Calculated properties

compound; symmetry; method; mean linear thermal expansion at 300 K by r2SCAN+U [10⁻⁶/K]; mean linear thermal expansion from 300 to 1000 K by r2SCAN+U [10⁻⁶/K]; mean Grüneisen parameter at 300 K by r2SCAN+U; thermal pressure coefficient at 300 K by r2SCAN+U [MPa/K]
triclinic Mo3ReO12; P1; r2SCAN+U, quasi-harmonic to first order; 17.0; 17.9; 0.76; 1.71